DFT results

beta-HgS [F-43m], +3.6% shear strain between [110] and [001] | DFT-LDA | elastic strain energy 2.402 meV atom⁻¹ | stress in shear 0.863 GPa
orthorhombic PtTa [Cmcm] | r²SCAN+rVV10 | N(E) within ~0.2 eV of EF 0.768 states/eV per atom | mean Fermi velocity ⟨vF⟩ 3.602 10⁵ m/s